First-principles data

According to r2SCAN, the (110) surface of PtNiGa (C2/m) (10.2 Å film) has an E_surf of 1.9 J m⁻².

According to PBEsol, a MgNi2Al(110) slab (P4/mmm) (4.1 Å thick layer) has an E_surf of 1.6 J m⁻².

According to PBEsol+D3(BJ), an In2Al(001) slab (C2/c) (8.9 Å thick layer) (remark: doubtful: it includes the strain energy of another functional's geometry) has an E_surf of 0.9 J m⁻².

At the PBEsol level, a K2Li2SnTe4(110) slab (Fmm2) (8.6 Å thick layer) shows an E_surf of 0.2 J m⁻².

At the HSEsol level, a Pd2Bi(10-10) slab (P-62m) (13.3 Å thick layer) (remark: doubtful: it includes the strain energy of another functional's geometry) shows an E_surf of 1.0 J m⁻².

According to PBEsol, a CsFe2Se3(110) slab (Cmcm) (22.1 Å thick layer) has an E_surf of 0.1 J m⁻².

According to HSE06, the (100) surface of Sc2Pt2Ga (Immm) (4.2 Å film) (remark: doubtful: it includes the strain energy of another functional's geometry) has an E_surf of 1.6 J m⁻².

At the HSE06 level, a Sr2SiF8(001) slab (C2/m) (4.4 Å thick layer) shows an E_surf of 0.3 J m⁻².

According to HSE06, a Sc6MoAs2(10-10) slab (P-62m) (6.3 Å thick layer) (remark: doubtful: it includes the strain energy of another functional's geometry) has an E_surf of 1.0 J m⁻².

At the PBEsol level, the (100) surface of Ta2VRu5 (Pbam) (5.3 Å film) shows an E_surf of 3.2 J m⁻².

At the r²SCAN+SOC level, a TiRu5Si4(110) slab (P4/mmm) (6.2 Å thick layer) (remark: doubtful: it includes the strain energy of another functional's geometry) shows an E_surf of 1.9 J m⁻².

At the r2SCAN level, a NbW2(10-10) slab (P-3m1) (3.9 Å thick layer) shows an E_surf of 3.4 J m⁻².

According to PBEsol, the (010) surface of Ga5PAs2Sb2 (Cm) (6.1 Å film) has an E_surf of 0.7 J m⁻².

At the PET-OMat-S (machine-learned potential) level, a Sc2TiMnSi2(001) slab (P-4m2) (21.1 Å thick layer) shows an E_surf of 0.9 J m⁻².

According to WC, a Ca3Y(110) slab (P4/nmm) (8.0 Å thick layer) (remark: doubtful: it includes the strain energy of another functional's geometry) has an E_surf of 0.8 J m⁻².

According to EAM (force field), a TiMo2(10-10) slab (P-3m1) (7.6 Å thick layer) has an E_surf of 2.3 J m⁻².